First-principles data

CuBSi4N4 (P-43m) by LDA (remark: doubtful: it includes the strain energy of another functional's geometry) => E_f 1.1 eV atom⁻¹
tetragonal Co5Al4Ge (P4/mmm, No. 123) by MS-B86bl => V/N 12 Å^3/atom
U2Pt2In (P4/mbm) by LDA (remark: not the ground state) => V/N 21 Å^3/atom
rhombohedral PdPbF6 (R-3m, No. 166) by N12 => lowest q = 0 optical phonon frequency ν_opt (minus sign if imaginary) -43.00 cm^-1, average high-frequency dielectric constant 3.714, directionally averaged long-wavelength refractive index 1.927
orthorhombic MgCd4Zn2Te7 (Imm2, No. 44), +1% uniaxial strain along [100] by r²SCAN => computed E_gap 1.4 eV
trigonal Sn3VS2Se6 (P3m1, No. 156) by r2SCAN-L => magnetization M 0.1 μB/atom
cubic bismuth iridate (Bi2Ir2O7) (Fd-3m, No. 227), +1.5% biaxial strain in the (111) plane, other dimensions held by PBEsol => electronic density of states near the Fermi level (within about 0.4 eV) 0.355 states/eV per atom, elastic strain energy 7.332 meV per atom, mean in-plane stress (negative in compression) 6.516 GPa
C8H6N2S6 (P21/c) by r2SCAN+D3(BJ)-ATM => harmonic average of the effective mass of holes over crystal directions 1.072 m_e
trigonal Ga4P2AsSb (P3m1, No. 156) by SevenNet-l3i5 (machine-learned potential) => E_f -0.3 eV atom⁻¹
Tl3GaAlSb5 (Imm2), -1.6% biaxial strain in the (010) plane by r²SCAN => electronic density of states near the Fermi level (within about 0.2 eV) 0.037 states/eV per atom, elastic strain energy 4.510 meV per atom, mean in-plane stress (negative in compression) -1.342 GPa
rhombohedral Mg4PtPd2Ag (R-3m, No. 166) by PBEsol => V/N 16 Å^3/atom
trigonal MgPbZnSe3 (P3m1, No. 156) by LDA (remark: doubtful: it includes the strain energy of another functional's geometry) => E_f -0.7 eV atom⁻¹
Cr2Pd3Pt5 (Pm), no spin by r2SCAN+rVV10 => electronic density of states near the Fermi level (within about 0.2 eV) 1.089 states/eV per atom, energy relative to the FM-initialized state 799.2 meV per Cr atom
orthorhombic B2PN (Amm2, No. 38) by LDA => conduction-band effective mass 0.41 m_e
triclinic Ge4RuP4 (P1, No. 1), -2.25% uniaxial strain along [100] by MS2 => conduction-band effective mass 0.26 m_e
cubic Cr3In (Pm-3n, No. 223) by AM05 => computed E_gap 0.0 eV
tetragonal Ta4FeIr3 (I4/mmm, No. 139) by HSE06 => V/N 15 Å^3/atom
rhombohedral BaGa2B2Se7 (R32, No. 155) by WC => E_f -0.4 eV atom⁻¹
monoclinic CH7N7O4 (Pc, No. 7), at 4 GPa by EV93 => conduction-band effective mass 3.54 m_e
Nb2S3Te, freestanding sheet, +1.6% uniaxial strain along a shortest lattice vector by PBEsol (remark: doubtful) => work function 5.8 eV
MgTiSi2O7 (C2) by SevenNet-0 (machine-learned potential) => lowest q = 0 optical phonon frequency ν_opt (minus sign if imaginary) -83.39 cm^-1
CaCuO2 (P4/mmm) by PBEsol+DMFT => largest long-lived d-shell local moment in the paramagnetic state 0.218 μ_B, maximum short-time (τ = 0) d-shell moment 0.789 μ_B, quasiparticle mass renormalization 1.978
tetragonal Hf4TaC5 (I4/m, No. 87) by HSE06 => electronic density of states near the Fermi level (within about 0.2 eV) 0.136 states/eV per atom
tetragonal TlHBr2 (I4/mcm, No. 140), +1.5% shear strain between [110] and [001] by GLLB-SC => harmonic average of the effective mass of holes over crystal directions 0.707 m_e